Simulation summary

## YAgNiGe2 (I-4m2)
HSE03 results
near-Fermi-level density of states (DOS, window half-width ≈ 0.2 eV): 0.320 states/eV per atom

## NbHfN2 (P-3m1)
HISS results
near-Fermi-level density of states (DOS, window half-width ≈ 0.2 eV): 0.126 states/eV per atom

## ZrHfGe2Sb2 (P4mm)
rev-vdW-DF2 results
near-Fermi-level density of states (DOS, window half-width ≈ 0.2 eV): 0.363 states/eV per atom

## NiNb4 (C2/m)
LDA results
near-Fermi-level density of states (DOS, window half-width ≈ 0.2 eV): 0.969 states/eV per atom

## TiAs (titanium arsenide) (P-6m2)
r²SCAN results
near-Fermi-level density of states (DOS, window half-width ≈ 0.2 eV): 0.312 states/eV per atom
Fermi velocity averaged over the Fermi surface: 3.545 10⁵ m/s
degree of spin polarisation around EF: 15.67 %
largest atomic spin magnetic moment: 0.700 Bohr magnetons

## Ca3AgSn2 (P4/mmm)
r²SCAN+SOC results
near-Fermi-level density of states (DOS, window half-width ≈ 0.2 eV): 0.443 states/eV per atom

## SnZrSe3Te (P3m1), using the ZrTiSe3Te cell parameters
HSE results
near-Fermi-level density of states (DOS, window half-width ≈ 0.2 eV): 0.174 states/eV per atom

## BaZn2Sn3 (P6/mmm)
r²SCAN+SOC results
remark: doubtful
near-Fermi-level density of states (DOS, window half-width ≈ 0.2 eV): 0.338 states/eV per atom

## Ni3Co (R-3m), (0001) plane strained biaxially by +2.4%
MS-PBEl results
near-Fermi-level density of states (DOS, window half-width ≈ 0.2 eV): 0.990 states/eV per atom
Fermi velocity averaged over the Fermi surface: 3.495 10⁵ m/s
degree of spin polarisation around EF: -68.65 %
largest atomic spin magnetic moment: 1.770 Bohr magnetons
observed: unstrained Ni3Co (Fm-3m): ordered moment 1.9 μB (for Co, neutron diffraction)

## Au2GeSTe2 (P3m1), on the lattice of In2GeSTe2
GGA-PBEsol results
remark: doubtful: a control may not isolate what it is meant to, or may not be quite as described
near-Fermi-level density of states (DOS, window half-width ≈ 0.2 eV): 0.493 states/eV per atom

## Al2Ag2Sr (I4/mmm)
LDA (VWN) results
near-Fermi-level density of states (DOS, window half-width ≈ 0.2 eV): 0.494 states/eV per atom

## TiV2Au (F-43m), on the lattice of TiV2Ir
MS1 results
near-Fermi-level density of states (DOS, window half-width ≈ 0.2 eV): 1.124 states/eV per atom
Fermi velocity averaged over the Fermi surface: 2.335 10⁵ m/s